When a (001)-oriented Fe8Al2Si surface in No. 12 (10.6 Å film) is calculated with r2SCAN meta-GGA, the theoretical band gap is 0.0 eV.
When the (010) surface of TaNbMoP3 in Cm (4.9 Å film) is calculated with AM05, the work function is 4.2 eV.
We ran HSE06 hybrid DFT on a neutral Co vacancy (11-fold site) in CaCo6Sb4 in P-6m2 (33-atom cell) and found that its density of states within about 0.4 eV of the Fermi level is 0.212 states/eV per atom, its spin polarisation near the Fermi level is 41.73 %, its net spin moment of the cell is 27 μB and its largest spin moment on one atom is 1.922 μB.
When Ti3InAl2 in No. 123 is calculated with DFT (PBEsol), the density of states within about 0.2 eV of the Fermi level is 0.867 states/eV per atom.
When As substituting for Se in a sheet of ZrSeTe (1 in 12) is calculated with r2SCAN+D3(BJ)-ATM (remark: doubtful), the substitution energy is 1.4 eV.
We ran r2SCAN+SOC on AuAgCu2 in No. 47 and found that its volume is 14 Å³ per atom.
We ran HISS on a Cl_Ni center (site 2 of 2) in T′-La-438 (1 in 6) and found that its net spin moment of the cell is 3 μB and its largest spin moment on one atom is 1.611 μB.
When a (110)-oriented NbPt4Pd2 surface in No. 12 (10.7 Å film) is calculated with r2SCAN+SOC, the density of states within about 0.2 eV of the Fermi level is 0.660 states/eV per atom.
We ran DFT (PBEsol) on a (11-20)-oriented SrCaZn2Sn2 surface in No. 156 (4.7 Å film) and found that its ionization potential is 3.1 eV.
When a Sn_Sb center (site 4 of 6) in BiInSb6Te12 in No. 1 (1 in 12) is calculated with r2SCAN+D3(BJ), the lattice constant a is 4.283 Å, the lattice constant b is 7.413 Å, the lattice constant c is 20.62 Å, the mean distance from the doped site to its 6 nearest neighbours is 3.091 Å and the change in volume per atom is -0.651 %.
When a (100)-oriented MnFe8 surface in No. 139 (8.4 Å film) is calculated with DFT (PBEsol), the theoretical band gap is 0.0 eV.
We ran PBEsol+D3(BJ) on a neutral V_Br center in NaCaClBr2 in No. 63 (30-atom cell) and found that its net spin moment of the cell is 1 μB and its largest spin moment on one atom is 0.064 μB.
When a neutral V_Sr center (site 2 of 2) in Sr2AuAl in No. 160 (52-atom cell, from the pure elements) is calculated with DFT-LDA (remark: doubtful: it includes the strain energy of another functional's geometry), the defect formation energy is 2.3 eV.
Experimentally, NiAs2 (Pnnm) has a band gap of 0.05 eV (β, rammelsbergite, marcasite type, ceramic, approximate thermal gap from 400-500 K data, sintered sample, resistivity versus temperature). We ran DFT (PBEsol) on rammelsbergite (NiAs2) in Pnnm and found that its theoretical band gap is 0.0 eV.
We ran r2SCAN+rVV10 on a Cd_Fe center in tetragonal iron hemiboride (1 in 16) and found that its density of states within about 0.4 eV of the Fermi level is 0.437 states/eV per atom, its spin polarisation near the Fermi level is -43.75 %, its net spin moment of the cell is 34.4 μB and its largest spin moment on one atom is 2.617 μB.
We ran HSE06 hybrid DFT on ordered Ba0.25Sr0.75Po in No. 221 and found that its energy of formation is -1.7 eV per atom.